When a pair made of a lithium interstitial defect and yttrium on the hafnium site in monoclinic HfO₂ (P2₁/c, #14) (charge -1, spin 1/2, about C1 symmetry, nucleus: Hf with 7 O at 2.05 to 2.23 Å, 3.31 Å from the atom with the most spin) is calculated with r2SCAN on HSE06 geometries (remark: this charge is never the stable one), the Voronoi spin population of the atom is 0.033 electrons.
When copper on the silicon site in 3C-SiC (F-43m, #216) (3C polytype, charge -1, spin 1, about C3v symmetry, nucleus: Si with 4 C at 1.86 to 1.90 Å, 3.06 Å from the atom with the most spin, mean of 6 alike) is calculated with DD-PBE0 on HSE06 geometries, the Voronoi spin population of the atom is 0.014 electrons.
When a pair made of tellurium at a substitutional site and selenium at a substitutional site in c-Si (charge +1, spin 1/2, about C3v symmetry, nucleus: Si with 3 Si at 2.33 to 2.34 Å and 1 Se at 2.41 Å, with the most spin, mean of 3 alike) is calculated with r2SCAN on HSE06 geometries (remark: probably depends on the cell's size; sensitive to the k-mesh), the Voronoi spin population of the atom is 0.099 electrons.
When tungsten on the hafnium site in ordered Hf₀.₅Zr₀.₅O₂ (Pc, #7) (polar orthorhombic phase, Hf and Zr in alternate (001) planes, charge +1, spin 1/2, about C1 symmetry, nucleus: Zr with 7 O at 2.03 to 2.28 Å, 3.49 Å from the atom with the most spin) is calculated with r2SCAN on HSE06 geometries, the Voronoi spin population of the atom is 0.003 electrons.